| compound | space group | system | theory | remark | result |
|---|---|---|---|---|---|
| RhIr2Te6 | No. 12 | - | PET-MAD-S 1.6 (machine-learned potential) | - | G_H 39.67 GPa; aggregate Young's modulus Y (VRH) 102.0 GPa; Hill-averaged Poisson ratio 0.285 |
| Ca3GeN | Pm-3m | Si substituting for Ge, 1 in 8 | r2SCAN+rVV10 | - | ΔE_sub 0.6 eV |
| Y2PtSi | No. 11 | - | DFT (PBEsol) | - | D(E) averaged from about 0.2 eV below to about 0.2 eV above E_F 0.455 states/eV per atom |
| Sc5CoGa4 | P4/mmm | - | SevenNet-l3i5 (machine-learned potential) | - | softest optical mode frequency at q = 0 (negative if unstable) 15.07 1/cm |
| MgPd8 | No. 139 | (110)-oriented surface, 11.7 Å film | HSE06 hybrid DFT | - | computed VBM–CBM gap 0.0 eV |
| Zn2PAt | No. 122 | - | HSE06 hybrid DFT | - | average volume per atom 27 Å^3/atom |
| Fe3Co2 | P4/mmm | (101) surface, 11.0 Å film | HSE06 hybrid DFT | - | computed VBM–CBM gap 0.0 eV |
| Ta6Nb | No. 12 | (100)-oriented surface, 10.3 Å film | BEEF-vdW | doubtful: it includes the strain energy of another functional's geometry | surface energy per unit area 2.7 J/m^2 |
| K2LiAg3V2O8 | No. 81 | - | TASK | - | electron effective mass m* 1.27 m_e |
| Au4In2Sb | No. 166 | (10-11)-oriented surface, 9.3 Å film | HSE06 hybrid DFT | - | computed VBM–CBM gap 0.0 eV |
| ScTiIrNi | No. 216 | neutral Sc monovacancy, 32-atom cell | r2SCAN meta-GGA | doubtful: the cell may not be fully relaxed | average outward displacement of the defect's nearest neighbors -0.236 angstrom; largest displacement of a host atom 0.473 angstrom |
| SrLaRu2Si2 | No. 99 | neutral La monovacancy, 24-atom cell | r2SCAN meta-GGA | - | average outward displacement of the defect's nearest neighbors -0.019 angstrom; largest displacement of a host atom 0.112 angstrom |
| MgCuAs | - | (11-20) thin film, about 8 Å thick (on the ordered crystal's own axes), with Cd for the outermost Mg | r2SCAN meta-GGA | - | ionization energy 4.8 eV |
| Y2AlCo3 | No. 166 | - | WC | - | D(E) averaged from about 0.4 eV below to about 0.4 eV above E_F 1.134 states/eV per atom |
| Rb2PdH4 | I4/mmm | - | AM05 | - | electron effective mass m* 0.83 m_e |
| Sc5GeSe5 | No. 12 | (100)-oriented surface, 17.1 Å film | TM | - | D(E) averaged from about 0.2 eV below to about 0.2 eV above E_F 0.353 states/eV per atom |
| HgP2 | P63/mmc | (11-20) surface, 9.9 Å film | DFT (PBEsol) | - | avg. NN distance r_NN 2.401 angstrom; film thickness (nucleus to nucleus) 8.674 angstrom; shortest interatomic distance d_min 2.147 angstrom |
| CaMn6As4 | P-6m2 | neutral Mn vacancy (11-fold site), 33-atom cell | PBEsol+DMFT | not the ground state | largest screened d-shell local moment in the paramagnetic phase 3.499 Bohr magnetons; largest instantaneous d-shell magnetic moment 3.663 Bohr magnetons |
| LaRu2SiAs | No. 107 | - | HSE06 hybrid DFT | - | computed VBM–CBM gap 0.0 eV |
| Pd13Si2 | P-1 | (010) surface, 12.0 Å film | WC | doubtful: it includes the strain energy of another functional's geometry | surface energy per unit area 1.8 J/m^2 |
| Sc9ZrAl2 | P4/mmm | In substituting for Al, 1 in 4 | MACE-MPA-0 (machine-learned potential) | - | ΔE_sub -0.2 eV |
| TaCo5 | No. 65 | (100)-oriented surface, 7.1 Å film | r2SCAN meta-GGA | - | work function 4.4 eV |
| TaWS3Se | No. 1 | Bi substitutional on Se (next to 2 Ta and 1 W), 1 in 4 | DFT-LDA | - | D(E) averaged from about 0.4 eV below to about 0.4 eV above E_F 0.396 states/eV per atom |
| CsKS | No. 129 | - | PET-MAD-S 1.6+D3(BJ) (machine-learned potential) | - | softest optical mode frequency at q = 0 (negative if unstable) 48.10 1/cm |